CCSD(T)//PBE0-D3(BJ) run on gas-phase reaction [BeI2]2 → 2 BeI2 (remark: not checked against measurements) finished: dissociation enthalpy at 298 K = 90.3 kJ mol⁻¹
r2SCAN-D4//PBE0-D3(BJ) run on gas-phase reaction [Zn(OH)2]2 → 2 Zn(OH)2 (remark: not checked against measurements) finished: dissociation enthalpy at 298 K = 144.7 kJ mol⁻¹
ωB97M(2)//PBE0-D3(BJ) run on gas-phase reaction [BMe2(vinyl)]2 → 2 BMe2(vinyl) (remark: not checked against measurements; the dimer is a loose pair) finished: dissociation enthalpy at 298 K = 12.4 kJ mol⁻¹
CCSD(T)//PBE0-D3(BJ) run on gas-phase reaction [BaI2]2 → 2 BaI2 (remark: not checked against measurements) finished: dissociation enthalpy at 298 K = 222.0 kJ mol⁻¹